Formula & Symmetry & System & Method & Remark & Result \\
\hline
Pt-Ni compound Pt₅Ni₄ & C2/m & (001) face, d_slab = 7.6 Å & DFT-r2SCAN & - & net spin moment 0.6 μB per atom \\
Hf-Ti-Mo-Pd compound HfTiMoPd & P4mm & (110) face, d_slab = 9.1 Å & mBEEF & - & work function Φ 4.2 eV \\
Cd5S2Se3 & I-4m2 & (100) surface, 8.5 Å film & DFT (LDA) & doubtful: it includes the strain energy of another functional's geometry & specific surface energy 0.4 J/m^2 \\
iron nickel platinum nitride (Fe₆NiPtN₂) & Fm3̄m & - & DFT-PBEsol & - & net spin moment 1.6 μB per atom \\
Co-Ni compound CoNi₇ & Fm3̄m & - & DFT-PBEsol & - & net spin moment 0.7 μB per atom \\
Li₄HF₃ & Pm3̄m & substitutional Cl impurity at the F site, 1-in-12 replacement & B3PW91 & - & calculated largest gap near EF 8.391 eV; calculated energy separation between the highest filled and lowest empty states 8.391 eV \\
indium bismuth oxide (InBiO₄) & Cmmm & - & DFT-r2SCAN & - & volume 13 Å3/atom \\
Nb-Pd compound Nb₃Pd₂ & I4/mmm & (101) face, d_slab = 8.3 Å & HISS & - & calculated electronic band gap 0.0 eV \\